DFT results

cubic Cu7YO12 in #204, (100) facet, terminated by 2 O over 2 O and 4 Cu, from the bulk band edges
functional: r2SCAN
electron affinity: 6.46 eV

NaNbS2 in P63/mmc, (0001) surface, ending in half a plane of Na over S, from the bulk band edges
functional: r2SCAN
remark: The ionisation energy lies outside the usual range, so it may be wrong
electron affinity: 0.98 eV